Compound & Symmetry & System & Method & Remark & E_vac − E_VBM [eV] & expt. \\
\hline
Ba4InIrO8 & Cmmm & (0 4 1) face, terminated by BaO over In and 2 O, from the bulk band edges & DFT (r2SCAN) & - & 3.46 & - \\
ordered CdTe0.5Se0.5 & P-4m2 & (0 0 1) face, terminated by half a layer of Cd over Se, from the bulk band edges & r2SCAN+rVV10 & - & 5.51 & - \\
AlF3 & Pm-3m & (100) surface, ending in half a plane of F over AlF2, from the bulk band edges & DFT (r2SCAN) & - & 12.11 & - \\
ordered Ba0.25Sr0.75O & Pm-3m & (2 1 0) face, terminated by SrO (out of BaSrO2) over Sr2O2, from the bulk band edges & hybrid DFT (HSE06) & - & 4.17 & - \\
BaGe2F6 & C2/c & (1 1 -1) face, terminated by F over Ge (out of GeF), F (out of GeF), F and Ge, from the bulk band edges & hybrid DFT (HSE06) & - & 7.48 & - \\
SbO(SO4) & P-1 & (001) surface, ending in half a plane of Sb over O, from the bulk band edges & DFT (r2SCAN) & - & 6.86 & - \\
NiAlCr4S8 & F-43m & (3 1 0) face, terminated by NiCrS2 (out of NiAlCr2S4) over half a layer of Cr2S4, AlCrS2 (out of NiAlCr2S4) and Cr2S4, from the bulk band edges & hybrid DFT (HSE06) & - & 5.79 & - \\
Mg3HgS4 & P-43m & (100) surface, ending in Mg (out of MgHg) over 2 S, from the bulk band edges & DFT (r2SCAN) & - & 5.63 & - \\
Sc3MoO6 & R-3 & (10-11) surface, ending in half a plane of Mo over O, from the bulk band edges & r2SCAN+U & - & 5.01 & - \\
Al2Te5 & C2/m & (20-1) surface, ending in Te over Te and Al, from the bulk band edges & hybrid DFT (HSE06) & - & 5.12 & - \\
Sr2Ca3Sb4 & P21/c & (010) surface, ending in Sr over Ca, from the bulk band edges & r2SCAN+rVV10 & - & 2.83 & - \\
SnP2O7 & P-1 & (100) surface, ending in 2 O over O, from the bulk band edges & DFT (r2SCAN) & - & 9.33 & - \\
24R-SiC & R3m & (11-20) surface, ending in SiC over SiC, from the bulk band edges & DFT (r2SCAN) & - & 6.14 & SiC (cubic, F-43m): ionisation energy = 7 eV (photoemission threshold) \\
Sn4(C2O4)(PO4)2 & P21/c & (0 1 0) face, terminated by O (out of CO) over Sn, O (out of SnO), O, P, O, Sn (out of SnO), C (out of CO), 4 O, CO, Sn, SnO, O, O, P, P, O, O, SnO, Sn, CO and 4 O, from the bulk band edges & hybrid DFT (HSE06) & - & 6.50 & - \\
KB5O7(OH)2·H2O & P21/c & (110) surface, ending in H over BO, from the bulk band edges & r2SCAN+rVV10 & - & 7.36 & - \\
ordered In0.5Al0.5P & P-4m2 & (1 0 0) face, terminated by AlP over InP, from the bulk band edges & DFT (r2SCAN) & - & 5.69 & - \\
LaCu7O12 & Im-3 & (1 0 0) face, terminated by half a layer of O over LaCu3O4, from the bulk band edges & hybrid DFT (HSE06) & - & 6.67 & - \\
SnGeS3 & P21/c & (110) surface, ending in Sn over S, from the bulk band edges & r2SCAN+rVV10 & - & 5.21 & - \\
potassium selenate tellurate & C2/c & (1 1 1) face, terminated by KH2 over K, from the bulk band edges & DFT (r2SCAN) & - & 6.68 & - \\
Zn2Si2AsP3 & C2 & (1 1 -1) face, terminated by SiP over ZnP, from the bulk band edges & DFT (r2SCAN) & - & 5.53 & - \\
Sr6HfO8 & Fm-3m & (2 1 0) face, terminated by O over Sr4O2, from the bulk band edges & hybrid DFT (HSE06) & - & 4.79 & - \\
CuTi2O2(PO4)2 & P21/c & (1 0 -2) face, terminated by O over Ti, from the bulk band edges & DFT (r2SCAN) & - & 7.20 & - \\
BaBi2B4O10 & P21/c & (0 1 0) face, terminated by O (out of BaBO2) over half a layer of O, O, BaBO (out of BaBO2) and B, from the bulk band edges & DFT (r2SCAN) & - & 6.95 & - \\
KDy(SO4)2·H2O & P21/c & (0 1 0) face, terminated by OH over OH and O, from the bulk band edges & hybrid DFT (HSE06) & 4f levels left out & 8.83 & - \\
Mg2ScCr3S8 & R-3m & (01-12) surface, ending in half a plane of Mg over S, from the bulk band edges & DFT (r2SCAN) & - & 6.13 & - \\
barium hexatitanate & P-1 & (1 0 0) face, terminated by O over O and TiO, from the bulk band edges & DFT (r2SCAN) & - & 7.41 & - \\
In2Se5 & Cc & (0 1 0) face, terminated by Se over Se and Se, from the bulk band edges & r2SCAN+rVV10 & - & 5.42 & - \\
barium zinc fluoride & Cmc21 & (0 1 0) face, terminated by F over F and Ba, from the bulk band edges & hybrid DFT (HSE06) & - & 8.98 & - \\
scheelite-type hafnium germanate & - & (1 1 0) face, terminated by O over O and HfGe, from the bulk band edges & hybrid DFT (HSE06) & - & 8.73 & - \\
Ti6Ga2O & Fm-3m & (1 0 0) face, terminated by Ti2Ga2 over Ti4O, from the bulk band edges & hybrid DFT (HSE06) & - & 3.75 & - \\
ordered Mg0.25Zn0.75Se & P-43m & (1 1 0) face, terminated by MgZnSe2 over Zn2Se2, from the bulk band edges & hybrid DFT (HSE06) & - & 6.34 & - \\
perovskite lanthanum rhodate & - & (1 0 0) face, terminated by 2 O over La, from the bulk band edges & DFT (r2SCAN) & - & 4.48 & - \\